Simulation summary

r2SCAN predicts that the Rh₇Ni₂(10-10) surface (No. 162) (7.9 Å film) has a mean distance to the nearest neighbour of 2.506 Å, a distance between the film's outermost nuclei of 6.454 Å and a shortest distance between two atoms of 2.415 Å.
HSE06 gives the NaSe(11-20) surface (No. 194) (9.3 Å film) a mean distance to the nearest neighbour of 2.657 Å, a distance between the film's outermost nuclei of 6.836 Å and a shortest distance between two atoms of 2.425 Å.
r2SCAN gives the face-centered cubic Ru(110) surface (8.0 Å film) a mean distance to the nearest neighbour of 2.548 Å, a distance between the film's outermost nuclei of 6.366 Å and a shortest distance between two atoms of 2.540 Å.
r2SCAN gives the (110) surface of Pb3SnS2Se2 (P4/mmm) (11.9 Å film) a mean distance to the nearest neighbour of 2.729 Å, a distance between the film's outermost nuclei of 9.186 Å and a shortest distance between two atoms of 2.681 Å.
r2SCAN predicts that the ScZr₄Ru₅(110) surface (No. 123) (4.6 Å film) has a mean distance to the nearest neighbour of 2.622 Å, a distance between the film's outermost nuclei of 2.308 Å and a shortest distance between two atoms of 2.591 Å.
r2SCAN gives the TiNb₄Mo₅(110) surface (No. 123) (9.0 Å film) a mean distance to the nearest neighbour of 2.694 Å, a distance between the film's outermost nuclei of 6.730 Å and a shortest distance between two atoms of 2.609 Å.
r2SCAN predicts that the HfSnS₂(10-10) surface (No. 166) (10.0 Å film) has a mean distance to the nearest neighbour of 2.501 Å, a distance between the film's outermost nuclei of 11.37 Å and a shortest distance between two atoms of 2.353 Å.
r2SCAN predicts that the (010) surface of Au2Cu13 (P-1) (10.8 Å film) has a mean distance to the nearest neighbour of 2.482 Å, a distance between the film's outermost nuclei of 10.32 Å and a shortest distance between two atoms of 2.405 Å.